Computed values

According to DFT-r2SCAN, Sn3O2F2 in Cmc21 has an E_f of -1.80 eV atom⁻¹.